Calculated properties

- elementary step *RhCl → *Rh + *Cl on Rh(100): harmonic transition-state theory on r²SCAN+rVV10//rev-vdW-DF2 (remark: the same calculation in rev-vdW-DF2 missed its lab check on barriers) log10 of the forward rate constant in s⁻¹ at 200 °C 11.5, log10 of the forward rate constant in s⁻¹ at 300 °C 11.7, log10 of the forward rate constant in s⁻¹ at 400 °C 11.7, log10(k_rev/s⁻¹) at 300 °C, per site at unit coverages 8.7
- α-cristobalite SiO2(101) with a single-silanol density of 4.9 nm⁻², band of the bend of CH bonded to two C and Hf (the 6th highest in wavenumber of 7 such; one mode per cell) at the reacting site after the step O-H* + Hf(MeCp)2Me(OMe) → O-Hf(MeCp)Me(OMe)* + MeCpH, cell covering 1.6 square nanometres: rev-vdW-DF2 (remark: such values missed their lab check in r2SCAN+rVV10; the product may have lower forms) band position (harmonic approximation) 840 cm^-1
- an O vacancy near the interface of GeO2 on Ge(111), 0.6 Å into the amorphous GeO2 from interface 1, at a site bonded to 2 Ge: r²SCAN (remark: one site in one model; the same calculation in HSE06 missed its lab check) effective correlation energy U_eff at charge state 0 2.23 eV, effective correlation energy U_eff at charge state -1 0.07 eV
- the reaction Ni(CH2CHCH2)2* → Ni(CH2CHCH2)* + CH2CHCH2* on Ni-terminated δ-Ni2Si(100) (axes b < a < c) precovered with 4.8 I per nm², 1.05 nm² cell: rev-vdW-DF2 (remark: the layer rearranges into a higher form than its reference, and a lower one may exist) d(Ni–C) at the transition state for the bond being cleaved 2.49 Å, magnitude of the imaginary frequency at the transition state in the rigid-slab approximation 73 cm^-1, q_ads(TS), net Bader charge -0.30 e, ZPE correction to Ea,fwd -0.05 eV
- elemental silicon, point defect W_Si, -1 charge state with 1 unpaired e⁻: HSE06 (remark: from a small supercell, whose images affect the defect strongly; the force constants are rough) on-site force constant of W along the softest direction 17.6 eV/Å², middle eigenvalue of the on-site force-constant matrix of W 19.8 eV/Å², on-site force constant of W along the stiffest direction 19.8 eV/Å²
- In-Ga-O in the amorphous phase (In:Ga at. ratio 3:1), O atom (neighbours In at 2.14 Å (which has 5 O), In at 2.19 Å (6 O), In at 2.28 Å (6 O)), pristine, quenched model 6, 1 eV broadening, energies calibrated against the measured ZnO peak: LAK with a full core hole on r²SCAN geometries (remark: such values missed their lab check; a learned potential made the glass) leading-edge position of the O K-edge XAS at σ_abs = 0.25 Mb 531.08 eV, normalized first moment of the O K-edge XAS spectrum over 528–548 eV 537.55 eV, oxygen K-edge absorption peak energy (1st of 2 peaks) 533.6 eV, O K-edge XAS peak position (peak 2 of 2) 537.5 eV
- O monovacancy close to the am-SiO2/beta-Ga2O3(-201) heterointerface, distance to interface 1 = 5.7 Å, in a-SiO2, Si coordination number 2: HISS (remark: one site in one model; not converged with the cell's size; the same calculation in HSE06 missed its lab check) (+2/0) trap energy level above the β-Ga2O3 valence band (ET − EV) 2.48 eV
- bare Pd(111) facet, reaction AlMe3 → AlMe2* + Me* (dissociative adsorption), cell cross-section 1.05 nm² parallel to the surface: rev-vdW-DF2//r²SCAN+rVV10 (remark: r2SCAN+rVV10 missed its lab check on barriers; its electronic state is in doubt) energy barrier measured from the adsorbed state 0.04 eV, ETS relative to separated reactants -1.92 eV, barrier for the reverse reaction 0.30 eV
- clean monoclinic ZrO2(-111), ordered monolayer of the thiol C11H25NS (R-SH → RS* + H*, R = 11-aminoundecyl, H* on a surface anion), packing density 2.25 molecules/nm², 1 per supercell: r²SCAN+rVV10 on rev-vdW-DF2 geometries (remark: this kind of calculation missed its lab check; such changes were mostly too negative) surface-dipole contribution to the work function change on coating (vacuum-level step, no band bending) -1.36 eV
- 4H-carborundum, point defect Ir_C, 4H polytype, C k site, charge state -1, Ir relaxed off-site, free-carrier scattering neglected, directionally averaged: r²SCAN + T-matrix and Boltzmann transport (remark: this method missed its lab check on dopants that give free carriers; the defect's scattering is probably a little low; rough, as it's largely extrapolated to long waves) phonon thermal conductivity at 300 K and a defect density of 1 × 10²¹ cm⁻³ 31.4 W/m·K
- one Cr atom on free-standing monolayer 1H-MoSe2 with a vacancy of one Mo and all its six Se neighbours, at the transition state for passing through: r²SCAN+rVV10 shortest Cr–Se distance d_min 2.91 Å
- amorphous indium gallium zinc oxide with an atomic ratio of In:Ga:Zn = 3:1:1, O atom (bonded to 3 In and 1 Ga; 3.80 Å from the defect) at interstitial H (charge +1; as a hydroxyl; nearest metals In at 2.4 Å, Zn at 2.6 Å, In at 2.6 Å, In at 2.9 Å and Ga at 3.0 Å): r²SCAN (remark: not checked against measurements; a learned potential made the glass; without the cell's charged background, about 0.2 eV higher per unit of positive charge; with the core hole its sign may differ) ΔEB(O 1s, initial state) with respect to the pristine-film O average 0.64 eV, initial-state chemical shift of the O 1s XPS binding energy from the same atom's defect-free value 0.01 eV
- WOCl4* → WOCl3* + Cl* over Si-terminated tetragonal WSi2(112) in the presence of 4.8 CH3 per nm², 1.24 nm² of surface per periodic cell: harmonic transition-state theory on optB88-vdW//rev-vdW-DF2 (remark: the same calculation in rev-vdW-DF2 missed its lab check on clean surfaces' barriers; includes a transfer of charge that depends on the cell, and is probably overstated; the surface itself rearranges; the layer rearranges into a higher form than its reference, and a lower one may exist; DFT didn't follow the whole path; may be too fast, as any rise to the separated fragments isn't counted) log10 of the forward rate constant in s⁻¹ at 200 °C -4.1, log10 of the forward rate constant in s⁻¹ at 300 °C -1.3, log10 of the forward rate constant in s⁻¹ at 400 °C 0.6
- Ga2O3 (amorphous), O atom (bonded to 3 Ga; 3.22 Å from the defect) at interstitial H (charge -1; as H on metal; nearest metals Ga at 1.6 Å, Ga at 2.0 Å, Ga at 2.7 Å, Ga at 2.9 Å and Ga at 2.9 Å): LAK on r²SCAN geometries (remark: such values missed their lab check; a learned potential made the glass; usually not the lowest form at this charge) NQCC C_Q for ¹⁷O 6.02 MHz
- ZrF4 (β polymorph), (-111) surface, reaction Zr* + F* + H2(g) → ZrH* + HF(g) at a top Zr atom (originally bonded to 6 F), simulation cell with a 1.80 nm² cross-section parallel to the surface: ωB97M-V//r²SCAN+rVV10 (remark: not checked against measurements) reaction energy of ligand uptake 2.31 eV
- bixbyite diindium trioxide (space group Ia-3), point defect Te_O, spin state with total moment 1 μB for defect charge +1 and 0 μB for defect charge 0: HISS (remark: one charge is never the lowest (negative U); such values missed their lab check) Franck–Condon shift dFC in charge state +1, from the geometry of charge state 0 1.19 eV, Huang-Rhys parameter for charge state +1, from the relaxed geometry of charge state 0 62, effective vibrational quantum ħΩ at charge +1 along the generalized coordinate Q between charge states +1 and 0 17 meV, Franck–Condon shift dFC in charge state 0, from the geometry of charge state +1 1.22 eV, Huang-Rhys parameter for charge state 0, from the relaxed geometry of charge state +1 66, effective vibrational quantum ħΩ at charge 0 along the generalized coordinate Q between charge states +1 and 0 16 meV
- cubic yttrium sesquioxide (space group Ia-3), point defect Hf_Y, Y site in a shell of 6 O, mean radius 2.28 Å, charge states +1 and 0 with net moments of 0 μB and 1 μB respectively, the +1 state being metastable: r²SCAN (remark: such values missed their lab check) Franck–Condon shift dFC in charge state +1, from the geometry of charge state 0 1.26 eV, Huang-Rhys parameter for charge state +1, from the relaxed geometry of charge state 0 34, effective vibrational quantum ħΩ at charge +1 along the generalized coordinate Q between charge states +1 and 0 32 meV, effective vibrational quantum ħΩ at charge 0 along the generalized coordinate Q between charge states +1 and 0 31 meV
- reaction AlH3(N(CH3)3)* → AlH3* + N(CH3)3* on Ir(111) precovered with 1.9 hfac per nm², 1.61 nm² cell, hfac: hexafluoroacetylacetonate: RPBE//rev-vdW-DF2 (remark: it may split as it lands; the barrier may be too high, as the path starts above the reactants' lowest state; only an estimate, as no saddle converged; further bonds break past the saddle) barrier height from the adsorbed reactant to the transition state 2.46 eV
- OH/NH-terminated β-Si3N4(0001) (6.0 OH/nm², 6.0 NH/nm²), etch step (*N)2(*NH)Si(OH) + H2O(g) + H2O(g) → (*N)(*NH)Si(OH)2 + *NH + H2O(g) (H2O breaking the Si-N back bond (to *N), with a second H2O as the proton's relay), computational cell spanning 1.50 nm² in the surface plane: HSE06-D3(BJ)//r²SCAN+rVV10 with a CCSD(T) cluster correction (remark: not checked against measurements; the surface is metastable, as it has a lower form) E(slab with both reactants co-adsorbed) − E(slab) − ΣE(isolated molecules) -1.07 eV, reaction energy ΔEr (free reactants → free products) 0.63 eV, final-state energy relative to the separated reactants (products still adsorbed) 0.24 eV
- indium monophosphide, N_P–Si_In center, charge +1, C3v symmetry, local vibrational mode: the highest of 6, mainly a stretch of Si-N: r²SCAN KE(defect N)/KE(mode) 0.70, KE(defect Si)/KE(mode) 0.29, angular deviation from ⟨111⟩ of the motion of the nitrogen atom in the defect 0 degrees
- ferroelectric orthorhombic hafnium(IV) oxide, Si_Hf–H_i center, charge 0, spin 1/2, about C1 symmetry, nucleus: H with 1 O at 1.00 Å and 1 Hf at 2.57 Å, part of the defect, 1.88 Å from the atom with the most spin: HSE06 (remark: this charge is never the stable one; the electron may be partly the host's own) A_iso(¹H) -5.00 MHz, ¹H anisotropic hyperfine constant b (A∥ = a + 2b) 36.1 MHz, spin-up minus spin-down electron count in the atom's Voronoi cell 0.221 electrons, atomic s spin population ρs (PAW sphere) 0.001 electrons, p-projected spin magnetization within the atom's PAW sphere 0.021 electrons
- Si on C's site near the interface of nitrided SiO2 on the polar faces of 4H-SiC, 6.4 Å into the 4H-SiC from interface 1, the Si face, (0001), of 4H-SiC against nitrided SiO2, at a site bonded to 4 Si: r²SCAN (remark: one site in one model; the same calculation in HSE06 missed its lab check) thermodynamic transition level ε(+1/0) relative to the 4H-SiC valence band maximum 0.16 eV
- C2H4 on the 2×1 reconstructed Ge(100) surface terminated by one Cl per dimer atom, coverage 0.78 per nm², reacted: 2 of its C on 1 Ge, inserted into a surface bond, and in the surface 1 Ge-Ge bond opened: HSE06-D3//r²SCAN+rVV10 (remark: not checked against measurements; other products may be lower) energy change on reactive adsorption of the gas-phase molecule (negative if exothermic) -0.87 eV
- TiTaN2 (space group I4_1/amd), point defect In_Ti, atomically ordered alloy: optB86b-vdW on r²SCAN geometries (remark: not checked against measurements) heat of solution of indium (references: bulk In and bulk Ti) 5.90 eV
- Ti2AlC (space group P6_3/mmc), Mₙ₊₁AXₙ structure, (0001) plane sheared along [1-100], remaining stresses relaxed to zero: r²SCAN (remark: not checked against measurements) engineering shear strain γ at the ideal shear strength 11.5 %
- amorphous indium gallium zinc oxide with an atomic ratio of In:Ga:Zn = 5:1:6, Ga atom (bonded to 5 O; to 4 O without the defect; 3.87 Å from the defect) at interstitial H (charge -1; as H on metal; nearest metals Zn at 1.6 Å, In at 2.0 Å, Zn at 2.4 Å, Zn at 2.6 Å and Zn at 3.2 Å): r²SCAN (remark: not checked against measurements; a learned potential made the glass; usually not the lowest form at this charge; includes a lasting rearrangement of the glass; without the cell's charged background, about 0.2 eV higher per unit of positive charge; with the core hole its sign may differ) ΔEB(Ga 1s, initial state) with respect to the pristine-film Ga average -0.13 eV, initial-state chemical shift of the Ga 1s XPS binding energy from the same atom's defect-free value -0.50 eV
- N2H4 on the unhydroxylated clean wz-ZnO(10-10) surface, associative (non-dissociative) adsorption at 0.75 nm⁻²: HSE06-D3//r²SCAN+rVV10 adsorption energy (negative if bound) -1.85 eV
- amorphous indium gallium zinc oxide with an atomic ratio of In:Ga:Zn = 1:3:2, O atom (neighbours Ga at 1.90 Å (which has 4 O), Zn at 2.10 Å (4 O), In at 2.22 Å (5 O), In at 2.26 Å (6 O); 2.76 Å from the defect) at an O vacancy (charge +2; the missing O was bonded to 2 In, 1 Ga and 1 Zn; nearest metals Zn at 2.2 Å, In at 2.3 Å, In at 2.3 Å, Ga at 2.9 Å and Ga at 3.2 Å): r²SCAN with half a core hole (remark: such values missed their lab check; a learned potential made the glass) chemical shift of the O K absorption edge onset vs. the same atom with the defect absent -0.86 eV, O K-edge absorption centroid shift relative to the same atom without the defect -0.23 eV
- rock salt Al0.75Sc0.25N with As on 4.17% of the anion sites, stress-free, Al36Sc12N46As2 SQS supercell, one configuration: PBEsol (remark: the same calculation in r2SCAN+rVV10 missed its lab check) relative energy with respect to the wurtzite phase 179.0 meV per formula unit
- Cd–Se bond cleavage in Cd(OH)(H2O)2-SeH (a cluster model of CdSe) by H3PO4 in aqueous solution, 3 extra explicit H2O, [etchant] = 1 M, direct route, no adduct: ωB97M-V/SMD//B3LYP-D4 (remark: this method missed its lab check; the change with temperature is unreliable; the metal has fewer neighbors than in many solids, so may react far more easily than its film; the metal may hold too few waters; ωB97M-V's barriers on metals are below measured ones) largest free energy barrier at 80 °C measured from the reactants or any preceding on- or off-pathway minimum 42.3 kJ/mol, lg(k/s⁻¹) per bond from Eyring theory at 80 °C and c(etchant) = 1 mol/L 6.6, largest free energy barrier at 160 °C measured from the reactants or any preceding on- or off-pathway minimum 40.6 kJ/mol, lg(k/s⁻¹) per bond from Eyring theory at 160 °C and c(etchant) = 1 mol/L 8.1
- single interstitial Ga atom in a-Zn2SiO4, EF − E_VBM = Eg/2: r²SCAN+rVV10 on r²SCAN geometries (remark: not checked against measurements; a learned potential made the glass) energetically favored charge state 3 e
- molybdenum monophosphide (space group P-6m2), C hopping between interstitial positions: PBEsol on rescaled r²SCAN geometries (remark: not checked against measurements) energy barrier to diffusion parallel to the (001) plane uncorrected for zero-point vibrations 1.25 eV, Em in the (001) plane (incl. r2SCAN ZPE) 1.25 eV